- SrNiCu2 (R-3m), (10-10) surface, 7.1 Å film: r²SCAN+rVV10 calculated band gap 0.0 eV